Formula & Symmetry & System & Functional & Remark & Result \\
\hline
the reaction N2H4* → 2 NH2* on Ru(10-15) precovered with 2.2 tmm per nm² & - & 1.35 nm² cell, tmm: trimethylenemethane & rev-vdW-DF2 & the layer has a lower arrangement that the search missed; counts from the reactant's rearranged layer; the search may have missed a lower arrangement of the layer & N-N distance in the transition state (breaking bond) 1.82 Å; magnitude of the transition state's imaginary frequency (rigid slab) 509 cm-1; net Bader charge on the adsorbate in the transition state -0.08 e; zero-point correction to the forward barrier -0.10 eV \\
monoclinic arsenic(III) selenide & - & platinum substituting for arsenic (Pt_As), occupying 4e with 3 Se neighbours at an average 2.42 Å & G₀W₀@r2SCAN + r2SCAN+rVV10 relaxation energies & spin-orbit coupling matters here, and is left out; less sure for a partly filled d or f shell; not converged with the cell's size; not checked against measurements & transition level above valence band (+1/0) 0.59 eV; transition level above valence band (0/-1) 1.30 eV; transition level above valence band (-1/-3) 1.74 eV \\
amorphous In-Ga-Zn oxide (In:Ga:Zn = 2:3:1) & - & Ga atom (neighbours O at 1.85, 1.88, 1.89 and 1.91 Å; nearest metal Zn at 2.93 Å; 2.15 Å from the defect) at an O vacancy (charge +2; the missing O was bonded to 1 In and 2 Ga; nearest metals Ga at 1.9 Å, In at 2.0 Å, Ga at 2.2 Å, In at 2.9 Å and Ga at 3.6 Å) & HSE06 ΔSCF on r2SCAN geometries & not checked against measurements; a learned potential made the glass; includes a lasting rearrangement of the glass; without the cell's charged background, about 0.2 eV higher per unit of positive charge & core-level Ga 2p binding-energy shift (relative to its element's mean in the defect-free film) 0.45 eV \\
amorphous indium gallium zinc oxide with an atomic ratio of In:Ga:Zn = 1:3:6 & - & O atom (bonded to 1 Ga and 2 Zn; to 1 Ga and 3 Zn without the defect; 2.89 Å from the defect) at an O vacancy holding one H (charge -1; as H on metal; the missing O was bonded to 1 Ga and 3 Zn; nearest metals Zn at 1.9 Å, Zn at 2.0 Å, Ga at 2.1 Å, Zn at 2.7 Å and Ga at 2.8 Å) & LAK on r2SCAN geometries & such values missed their lab check; a learned potential made the glass; metals trap two of the electrons, and in HSE06 such forms are almost never as stable as charge +1 & quadrupole coupling C_Q of ¹⁷O 3.77 MHz \\
amorphous indium gallium zinc oxide with an atomic ratio of In:Ga:Zn = 3:2:1 & - & O atom (bonded to 2 Ga and 1 Zn; 2.62 Å from the defect) at an O vacancy with one H 3.5 Å away (charge -1; as H on metal; the missing O was bonded to 1 Ga and 3 Zn; the metals nearest to the vacant site are Zn at 1.5 Å, Ga at 1.7 Å, Zn at 2.0 Å, In at 3.3 Å and Ga at 3.5 Å) & LAK on r2SCAN geometries & such values missed their lab check; a learned potential made the glass; metals trap two of the electrons, and in HSE06 such forms are almost never as stable as charge +1 & quadrupole coupling C_Q of ¹⁷O 4.33 MHz \\
P21/c monoclinic ZrO₂ with cation-site V (6.25%) and anion-site N (3.12%) & - & relaxed lattice parameters and positions (zero stress), one Zr₃₀V₂O₆₂N₂ SQS, no configurational averaging & PBEsol & not checked against measurements & energy relative to the polar Pca21 phase -55.2 meV per formula unit \\
gaseous S(OH)(OtBu) & - & name: (tert-butoxo)(hydroxo)sulfur & ωB97X-D3(BJ) & - & shortest S-O distance (center to ligand) 1.619 Å; longest S-O distance (center to ligand) 1.645 Å; O-S-O angle 104 degrees \\
ScAl & No. 221 & indium diffusion via vacancies, from substitutional In on the Sc sublattice plus an Sc vacancy, the most stable pair having In on an Al site & r2SCAN & - & Bader charge of In (in the lowest state) -1.16 e; magnetic moment of In (in the lowest state) 0 μB; relaxation volume (in the lowest state) -10.5 Å³; shortest In-Al distance (in the lowest state) 2.90 Å; shortest In-Sc distance (in the lowest state) 2.92 Å \\